Calculated properties

Compound, Case, Method, Remark, Average interatomic distance in the bonds that stretch [angstrom]
"hydroxylated m-HfO2(-111) surface (OH coverage: 2.3 nm⁻² terminal, 2.3 nm⁻² bridging)", "band of the O-Si stretch of SiH bonded to Hf and two O (one mode per cell) at the reacting site after the step O-H* + SiH3(NSi2H6) → O-SiH3* + disilazane, slab model with a cell area of 1.3 nm²", DFT (PBEsol), the product may have lower forms, 1.717
(101)-oriented alpha-cristobalite SiO2 with 4.9 Q3 Si-OH surface sites per nm², "band of the O-H stretch of weakly hydrogen-bonded OH bonded to Si (the lower in wavenumber of 2 such; 2 modes per cell) at the reacting site before the step O-SiMe3* + Sn(NMe2)4 → O-Sn(NMe2)3* + SiMe3(NMe2) (earlier: SiMe3(NMe2) binds at O-H and loses NMe2 as HNMe2), slab model with a cell area of 1.6 nm²", DFT (PBEsol), -, 0.984
adsorbate-free Si(001)-(2x1), "band of the C-H stretch of CH bonded to three Si (one mode per cell) at the reacting site after the step AsH3(g) → AsH2* + H* (at the two atoms of one dimer (bare Si and bare C)), slab model with a cell area of 2.4 nm²", DFT (PBEsol), the product may have lower forms, 1.109
clean Ru(0001), "band of the C-H stretch of CH3 bonded to N (the highest in wavenumber of 3 such; 2 modes per cell) at the reacting site after the step SiMe3* → SiMe2* + Me* (earlier: SiMe3(NMe2) dissociates at its bond to NMe2), slab model with a cell area of 1.0 nm²", rev-vdW-DF2, the product may have lower forms, 1.109